First-principles data

LDA gives Ti3TaNb2Mn3Ru3 (Cmm2, #35) (remark: doubtful: it includes the strain energy of another functional's geometry) a mixing enthalpy with respect to P4mm TiNbMnRu and P4mm TiTaMnRu of 0.136 meV atom⁻¹.